DFT results

* Ge1 O8 Sr4 Ti1 (space group Cmmm): r²SCAN (remark: doubtful) m_h* (harmonic average over directions) 1.460 m₀
* Au1 F6 Ga1 Na2 (space group C2/m): HLE17 (remark: doubtful) m_h* (harmonic average over directions) 7.901 m₀
* Al1 In5 P5 Sb1 (space group Pmm2), uniaxial strain ε = +1% along [100]: r²SCAN (remark: doubtful) m_h* (harmonic average over directions) 0.195 m₀
* Hf1 Li4 S4 (space group I-42m): PBEsol m_h* (harmonic average over directions) 1.498 m₀, G_H 13.60 GPa, Young's modulus E in the Hill approximation 34.88 GPa, elastic constant C11 60.45 GPa, elastic constant C12 14.20 GPa
* C6H6S4 (space group P21): rVV10 (remark: doubtful) m_h* (harmonic average over directions) 3.020 m₀
* Fe2 Mg1 O9 Sr3 (space group P-3m1), -4.5% (0001) biaxial strain: PBEsol m_h* (harmonic average over directions) 1.147 m₀, maximum spin magnetic moment on a single atom 2.182 Bohr magnetons, strain energy 50.26 meV per atom, ⟨σ_∥⟩ (tension positive) -16.74 GPa
* antimony(V) chloride (space group P63/mmc), at 0.5 GPa: HSE06+D3 (remark: doubtful) m_h* (harmonic average over directions) 3.952 m₀
* Pb7Se5Te2 (space group R3m): r²SCAN m_h* (harmonic average over directions) 0.580 m₀
* Al1 Cu1 F4 (space group P-43m): LDA (remark: doubtful) m_h* (harmonic average over directions) 7.716 m₀
* Bi1 O6 Pb2 Sc1 (space group Fm-3m), constrained to the Ba2ScBiO6 lattice: PBEsol (remark: doubtful) m_h* (harmonic average over directions) 1.592 m₀
* C9H11ClN2O (space group P-1), at 0.5 GPa: SCAN+rVV10 (remark: doubtful) m_h* (harmonic average over directions) 1.789 m₀
* C6 Cl4 O6 Ru2 (space group C2/m), at 2 GPa: r2SCAN+rVV10 (remark: doubtful) m_h* (harmonic average over directions) 3.949 m₀
* ordered PbSe0.8Te0.2 (space group R3m): PBEsol m_h* (harmonic average over directions) 0.499 m₀
* S12 W1 Y6 (space group R-3): r²SCAN m_h* (harmonic average over directions) 0.648 m₀
* ordered PbSe0.6Te0.4 (space group C2/m), at 1.5 GPa: PBEsol (remark: doubtful: the gap is so narrow that the bands may be inverted) m_h* (harmonic average over directions) 0.094 m₀
* C8H10N14O4 (space group P-1), -2% (001) biaxial strain: r2SCAN+D4 m_h* (harmonic average over directions) 1.663 m₀